DFT results

Task: estimate the LDA result for a (001)-oriented TiO₂/SiO₂ superlattice in the rutile structure (1 and 3 cation planes in turn, stress-free, space group Cmmm, the ideal rutile cell's axes a ≤ b, single domain at 0 K and fixed strain) (remark: the same calculation in r2SCAN+rVV10 missed its lab check; undoped rutile TiO2 comes out much too soft).
Answer: minimum principal static relative permittivity 16.2, middle principal value of the diagonalised static permittivity tensor 19.3 and largest principal zero-frequency dielectric constant 31.7

Task: estimate the r²SCAN+rVV10 with PBEsol's Born charges and ε∞ result for anatase-phase TiO₂ in which zirconium replaces 4 of the titanium atoms in 8 formula units (one quasi-random cell, stress-free, space group P21, the ideal anatase cell's axes a ≤ b, single domain at 0 K and fixed strain) (remark: this method missed its lab check; functionals disagree on how polar it is; the cell is polar, so this may be a frozen ferroelectric's response).
Answer: minimum principal static relative permittivity 18.1, middle principal value of the diagonalised static permittivity tensor 37.0 and largest principal zero-frequency dielectric constant 63.6

Q: What does LDA give for a rutile cell of 8 TiO₂ formula units in which germanium replaces 1 of the titanium atoms ((101) film clamped to the lattice of IrO2, space group P-1, the ideal rutile cell's axes, single domain at 0 K and fixed strain) (remark: the same calculation in r2SCAN+rVV10 missed its lab check; undoped rutile TiO2 comes out much too soft)?
A: The minimum principal static relative permittivity is 107, the middle principal value of the diagonalised static permittivity tensor is 143 and the largest principal zero-frequency dielectric constant is 158.

Q: What does PBEsol give for the perovskite compound CdHfO₃ (stress-free, space group R3c, pseudocubic axes a ≤ b ≤ c, single domain at 0 K and fixed strain) (remark: not checked against measurements)?
A: The minimum principal static relative permittivity is 22.3, the middle principal value of the diagonalised static permittivity tensor is 22.3 and the largest principal zero-frequency dielectric constant is 32.3.

Q: What does LDA give for perovskite SrTiO₃:Hf (1 Hf_Ti per 4 f.u.) ((001) film at +2% biaxial strain, space group P1, pseudocubic axes a ≤ b, single domain at 0 K and fixed strain) (remark: the same calculation in r2SCAN+rVV10 missed its lab check; for one orientation of the dopants; the cell is polar, so this may be a frozen ferroelectric's response; omits the quantum motion that keeps real SrTiO3 non-polar)?
A: The minimum principal static relative permittivity is 52.2, the middle principal value of the diagonalised static permittivity tensor is 64.5 and the largest principal zero-frequency dielectric constant is 101.

Q: What does LDA give for a (001) superlattice of rutile TiO2 and GeO2 (1 and 1 cation planes in turn, stress-free, space group Cmmm, the ideal rutile cell's axes a ≤ b, single domain at 0 K and fixed strain) (remark: the same calculation in r2SCAN+rVV10 missed its lab check; undoped rutile TiO2 comes out much too soft)?
A: The minimum principal static relative permittivity is 23.1, the middle principal value of the diagonalised static permittivity tensor is 33.8 and the largest principal zero-frequency dielectric constant is 113.

Q: What does LDA give for rs-MgO (16-f.u. supercell, 1 Mg replaced with Be) ((111) film at 0% biaxial strain, space group R3m, pseudocubic axes a ≤ b ≤ c, single domain at 0 K and fixed strain) (remark: the same calculation in r2SCAN+rVV10 missed its lab check; r2SCAN+rVV10 misses the rise in permittivity seen in real (Be,Mg)O films)?
A: The minimum principal static relative permittivity is 9.68, the middle principal value of the diagonalised static permittivity tensor is 9.69 and the largest principal zero-frequency dielectric constant is 10.5.

Q: What does PBEsol give for perovskite SrTiO3 with 1 Ba for Sr in 4 formula units ((001) film at +1% biaxial strain, space group Pmm2, pseudocubic axes a ≤ b, single domain at 0 K and fixed strain) (remark: the same calculation in r2SCAN+rVV10 missed its lab check; for one orientation of the dopants; the cell is polar, so this may be a frozen ferroelectric's response; its symmetry isn't settled; omits the quantum motion that keeps real SrTiO3 non-polar)?
A: The minimum principal static relative permittivity is 51.7, the middle principal value of the diagonalised static permittivity tensor is 104 and the largest principal zero-frequency dielectric constant is 235.